We ran DFT-r2SCAN on LiZnTi₄O₈ (#216) (remark: the magnetic order is undecided) and found that its net magnetization is 0.2 Bohr magnetons per atom. We ran the study of adsorption in HSE06+D4 (starting from r²SCAN's structures) on a CuCrHfS₄(110) slab (#74) (slab: large) and found that its energy of adsorption of CO from the D4-corrected HSE06 hybrid functional is -0.85 eV. When a Ti₅O₄(110) slab (#87) is calculated with DFT-r2SCAN, the surface energy σ is 1.5 J m-2. We ran DFT-r2SCAN on Li5Mn3N3 (P-62m) and found that its bulk modulus K is 72 GPa. We ran DFT-r2SCAN on CuInZrSeS₂ (#63) and found that its average volume per atom is 22 A^3/atom. When SmOBr (#129) is calculated with DFT-r2SCAN, the rigidity modulus is 24 GPa and the Young's modulus of elasticity is 57 GPa. We ran DFT-r2SCAN on a K₇AgV₈Te₈O₄₈(011̄1) slab (#147) and found that its surface energy σ is 0.4 J m-2. We ran DFT-r2SCAN on the (10-10) surface of Mg2Be3(PO4)3(OH)·6H2O (P63) and found that its IP is 5.9 eV. When BiCuO₂ (#13) is calculated with r²SCAN+U+rVV10, the mass density is 7.10 g/cm3 and the energy above the lowest-energy combination of other phases is 132 meV per atom. When LiLa₃SnTe₃ (#11) is calculated with r²SCAN+rVV10, the bulk modulus K is 40 GPa. When Sc₄Pt₁₂B (#229) is calculated with DFT-r2SCAN, the mass density is 16.06 g/cm3, the energy above the lowest-energy combination of other phases is -50 meV per atom, the crystal binding energy relative to isolated atoms is 6.44 eV/atom and the electronic DOS g(E_F) is 0.31 per eV per atom. When LaNiIrAs₂ (#129) is calculated with DFT-r2SCAN, the net magnetization is 0.0 Bohr magnetons per atom. When Ir₄Si₅ (#11) is calculated with DFT-r2SCAN, the mass density is 11.58 g/cm3, the energy above the lowest-energy combination of other phases is -4 meV per atom, the crystal binding energy relative to isolated atoms is 6.48 eV/atom and the electronic DOS g(E_F) is 0.14 per eV per atom. We ran DFT-r2SCAN on TaW₂MoTcO₁₅ (#2) and found that its ΔH_f is -2.2 eV/atom. When a SiSe₂(100) slab (#122) is calculated with DFT-r2SCAN, the surface energy σ is 0.6 J m-2. When Pd₃SbS₅ (#19) is calculated with DFT-r2SCAN, the average volume per atom is 19 A^3/atom. We ran RPBE on the (100) surface of FeCo5Ge2 (P4/mmm) and found that its E_ads(H) from RPBE is -0.58 eV, its adsorption energy of OH calculated with the RPBE functional is -0.16 eV and its RPBE-calculated ΔE_ads(H) − ΔE_ads(OH) is -0.42 eV. When HfInB (#164) is calculated with DFT-r2SCAN, the ΔH_f is -0.6 eV/atom. We ran DFT-r2SCAN on Mo₅N₈ (#10) and found that its net magnetization is 0.0 Bohr magnetons per atom. We ran r²SCAN+rVV10 on SiNF (#160) and found that its average volume per atom is 11 A^3/atom. When NaBiTeS (P4/nmm) is calculated with DFT-HSE06, the calculated bandgap is 1.1 eV. When an YSi(112) slab (#141) is calculated with r²SCAN+rVV10, the surface energy σ is 1.2 J m-2. When MgAl6GeP8 (Pm) is calculated with DFT-r2SCAN, the rigidity modulus is 45 GPa and the Young's modulus of elasticity is 116 GPa. When wadsleyite (Mg₂SiO₄) (#74) is calculated with G0W0 from r²SCAN, before the exciton, the calculated fundamental gap from G0W0 without electron–hole interaction is 8.36 eV. When Ca₇CuMg₁₆F₄₈ (#12) is calculated with r²SCAN0, the ΔH_f is -3.9 eV/atom. When ZrTe₃ (#12) is calculated with r²SCAN+D4, the mass density is 6.68 g/cm3, the energy above the lowest-energy combination of other phases is 76 meV per atom and the electronic DOS g(E_F) is 0.50 per eV per atom. As measured, ZrTe3 (P21/m) has a density of 6970 kg/m³. When a Cu₅S₃(0001) slab (#194) is calculated with the study of adsorption in HSE06+D4 (starting from r²SCAN's structures), the H adsorption energy (HSE06+D4) is 0.08 eV. When LaCd₃PSe₃ (#160) is calculated with r²SCAN+rVV10, the ΔH_f is -1.0 eV/atom. When Mg8TiHg7 (I4/mmm) is calculated with DFT-r2SCAN, the net magnetization is 0.0 Bohr magnetons per atom. We ran DFT-r2SCAN on Zr11N12 (R-3m) and found that its mass density is 6.83 g/cm3, its energy above the lowest-energy combination of other phases is 170 meV per atom, its crystal binding energy relative to isolated atoms is 6.96 eV/atom and its electronic DOS g(E_F) is 0.26 per eV per atom. When Ti₅MoSn₃ (#193) is calculated with DFT-r2SCAN, the rigidity modulus is 55 GPa and the Young's modulus of elasticity is 144 GPa. When Cs₂Ca₆Au₂PbSb₃ (#99) is calculated with r²SCAN+rVV10, the average surface energy of the equilibrium crystal shape is 0.37 J m-2, the dominant facet family's share of the equilibrium crystal shape (ECS) area is 59 %, the ECS flatness is 3.22, the elongation ratio of the Wulff shape is 1, the sphericity of the equilibrium crystal shape is 0.73 and the E_f of a 5 nm nanoparticle is -0.796 eV/atom.